First-principles data

* CoSr<sub>2</sub>O<sub>2</sub>Br<sub>2</sub> [I4/mmm]: r2SCAN+rVV10 density 5.24 g/cm³, energy above competing phases 0 meV/atom, cohesive energy 4.80 eV/atom
* spinel MnLi<sub>2</sub>Cl<sub>4</sub>: r2SCAN+U, quasi-harmonic to first order mean linear thermal expansion at 300 K by r2SCAN+U 30.8 10⁻⁶/K, mean Grüneisen parameter at 300 K by r2SCAN+U 1.59